Simulation summary

1. a single Ru adatom on bare GaN(10-10): r2SCAN+rVV10 shortest distance to an N atom at the transition state of the lowest-barrier hop 1.97 angstrom, saddle-point height over the outermost atom of the clean surface, lowest-energy hopping path 1.72 angstrom, net Bader charge at the saddle point of the lowest-energy hopping path 0.21 e, abs(m_s) of the adatom from Hirshfeld partitioning, saddle point of the lowest-barrier hop 1.89 μ_B
2. a single Sn adatom on bare TiN(100): r2SCAN+rVV10 (remark: the program warned about an electronic state) shortest distance to an N atom at the transition state of the lowest-barrier hop 2.51 angstrom, saddle-point height over the outermost atom of the clean surface, lowest-energy hopping path 2.07 angstrom, net Bader charge at the saddle point of the lowest-energy hopping path 0.10 e, abs(m_s) of the adatom from Hirshfeld partitioning, saddle point of the lowest-barrier hop 0.00 μ_B
3. single manganese adatom on the clean (001) face of tetragonal W2N isostructural with β-Mo2N: rev-vdW-DF2 (remark: the surface is metastable, as it has a lower form) shortest distance to an N atom at the transition state of the lowest-barrier hop 2.43 angstrom, saddle-point height over the outermost atom of the clean surface, lowest-energy hopping path 1.80 angstrom, net Bader charge at the saddle point of the lowest-energy hopping path 0.21 e, abs(m_s) of the adatom from Hirshfeld partitioning, saddle point of the lowest-barrier hop 4.13 μ_B
4. single Si adatom on θ-TaN(0001), with a full layer of NH in the places of the next N: rev-vdW-DF2 (remark: an idealized termination) shortest distance to an N atom at the transition state of the lowest-barrier hop 1.90 angstrom, saddle-point height over the outermost atom of the clean surface, lowest-energy hopping path 0.26 angstrom, net Bader charge at the saddle point of the lowest-energy hopping path 1.48 e, abs(m_s) of the adatom from Hirshfeld partitioning, saddle point of the lowest-barrier hop 0.00 μ_B